r2SCAN+rVV10//rev-vdW-DF2 gives the reaction Mo(Cp)* → Mo* + (Cp)* on Mo(321) (remark: this method puts whole depositions too far uphill) a reaction energy E_rxn, non-interacting separate adsorbates of -0.15 eV.

rev-vdW-DF2//r2SCAN+rVV10 predicts that the etch step (*Si)SiCl3 + Cl(g) → *Si• + SiCl4(g) (Cl• breaking the last Si-Si back bond; once the site has reacted with 2 HCl) on Si(100)-(2×1), with one H on each dimer atom (1.18 nm² cell) (remark: not checked against measurements; without the halogen atom's spin-orbit coupling) has a ΔE (separated reactants → separated products) of -2.17 eV.

HSE06-D3(BJ)//r2SCAN+rVV10 with a CCSD(T) cluster correction gives the etch step (*O)3ZrF + HCl(g) → (*O)2ZrClF···*OH (HCl adding across the Zr-O back bond; Zr in place of the reacting Si atom) on hydroxylated α-cristobalite SiO2(101) (4.9 OH/nm², single silanols) (A_cell = 1.63 nm²) (remark: not checked against measurements) a ΔE_rxn from isolated reactants to product of -0.65 eV.

rev-vdW-DF2 predicts that C2H4* + O* → CH2CH* + OH* on Ru(10-11) (remark: not checked against measurements) has a reaction energy E_rxn, non-interacting separate adsorbates of 0.31 eV.

r2SCAN+rVV10 predicts that the reaction SiH3(NiPr2) → SiH2(NiPr2)* + H* (SiH3(NiPr2) = (diisopropylamino)silane) at a full inhibitor layer of butanethiol (bound by BuSH → C4H9* + S* + ½ H2; 2.7 per nm²) on W (110), bare (in-plane cell area 1.48 nm²) (remark: not checked against measurements; the inhibitors move aside, over an unknown barrier) has a final-state energy with products adsorbed, relative to reactants at infinite separation of -2.37 eV.

r2SCAN+rVV10//rev-vdW-DF2 predicts that the reaction Ni(tmeda)* → Ni(CH3N(CH2)CH2CH2N(CH3)CH3)* + H* on Al/Ni-terminated NiAl(110) (tmeda: tetramethylethylenediamine) (remark: this method puts whole depositions too far uphill) has a reaction energy E_rxn, non-interacting separate adsorbates of 0.37 eV.

rev-vdW-DF2 predicts that cleavage of hydrogen from surface-bound CHC, with C2 and H both staying adsorbed, on NiSi2(111) terminated by silicon (remark: not checked against measurements) has a reaction energy E_rxn, non-interacting separate adsorbates of 0.51 eV.

RPBE//rev-vdW-DF2 predicts that CH3CH(CH3)O* → CH3C(CH3)O* + H* on Rh(111) (remark: not checked against measurements) has a reaction energy E_rxn, non-interacting separate adsorbates of 0.15 eV.

optB88-vdW//rev-vdW-DF2 predicts that SiF2_ad → SiF_ad + F_ad on PtSi (011) (Si-terminated, axes b < a < c) (remark: not checked against measurements) has a reaction energy E_rxn, non-interacting separate adsorbates of -0.23 eV.

r2SCAN+rVV10//rev-vdW-DF2 predicts that CH2C(O)O* + O* → CHC(O)O* + OH* on Ir(111) (remark: not checked against measurements) has a reaction energy E_rxn, non-interacting separate adsorbates of 0.53 eV.

r2SCAN+rVV10//rev-vdW-DF2 gives scission of surface-bound CH2C into surface-bound CH2 and a carbon adatom on the Ni/Si termination of NiSi(111) (remark: not checked against measurements; the surface itself rearranges) a reaction energy E_rxn, non-interacting separate adsorbates of 0.21 eV.

RPBE//rev-vdW-DF2 predicts that the reaction MoO* → Mo* + O* on Mo/N-terminated β-Mo2N(001) (remark: this method puts whole depositions too far uphill) has a reaction energy E_rxn, non-interacting separate adsorbates of 0.93 eV.

rev-vdW-DF2 predicts that CHNH* → CH* + NH* on N/Ti-terminated TiN(100) (remark: not checked against measurements) has a reaction energy E_rxn, non-interacting separate adsorbates of 1.20 eV.

rev-vdW-DF2//r2SCAN+rVV10 predicts that the reaction imidazole → N2C3H3* + H* (by N-H scission, opening one of the surface's Si-N bonds) on NH2/NH-terminated amorphous Si3N4 (4.3 NH2/nm², 4.3 NH/nm²) (in-plane cell area 1.16 nm²) (remark: not checked against measurements; its edge-sharing tetrahedra may be unusually reactive; one patch of a glass that a learned potential made; the slab has a lower form) has a reaction energy to the adsorbed products relative to the separated reactants (annealed surface) of -0.65 eV.

rev-vdW-DF2 predicts that the reaction AlCl4* → AlCl3* + Cl* on Al-terminated γ-TiAl(110) (remark: this method puts whole depositions too far uphill) has a reaction energy E_rxn, non-interacting separate adsorbates of -0.26 eV.

HSE06-D3(BJ)//r2SCAN+rVV10 predicts that the reaction OH* + MeSO3H → O3SMe* + H2O (MeSO3H = methanesulfonic acid) on a-HfO2 with an OH site density of 6.7 sites/nm² (in-plane cell area 1.19 nm²) (remark: not checked against measurements; one patch of a glass that a learned potential made; other bonds change too) has a reaction energy between isolated reactants and isolated products of -0.24 eV and a desorption energy E_des of the gas-phase product of 1.95 eV.

rev-vdW-DF2 predicts that the reaction Ru(dmbd)(CO)2* → Ru(dmbd)(CO)* + CO* on Ru/Si-terminated CsCl-type RuSi(110) (dmbd: 2,3-dimethylbutadiene) (remark: this method puts whole depositions too far uphill) has a reaction energy E_rxn, non-interacting separate adsorbates of -0.50 eV.